First-principles data

Mg$_3$CdS$_4$ (P$\bar{4}$3m); revPBE+D3(BJ); calculated E$_g$: 3.09 eV